Simulation summary

Crystal; Case; Method; Dipole moment [D]
gaseous SnMe3(tBu); name: (tert-butyl)trimethyltin; ωB97M-V without VV10//ωB97X-D3(BJ); 0.03